ordered Sn₀.₅Ge₀.₅Se₂ (P2/m, #10) by rev-vdW-DF2 (remark: doubtful) -> electronic DOS in a window of about ±0.2 eV centered on the Fermi energy 0.161 states/eV per atom
ordered GaP₀.₅Sb₀.₅ (11-20) (P3m1, #156), 4.1 Å film by GGA-PBE -> mean nearest-neighbour distance 2.398 Å, film thickness measured between the outermost atomic centers 2.991 Å, shortest interatomic distance d_min 2.318 Å
CaFeCoAs₂ (100) (I-4m2, #119), 7.8 Å film by GGA-PBE (remark: doubtful) -> workfunction 4.17 eV
AlBN₂, nanosheet by r²SCAN (remark: doubtful: the cell and its end members may not have kept one structure) -> alloy formation energy referenced to the corresponding BN and AlN sheets 299.0 meV atom⁻¹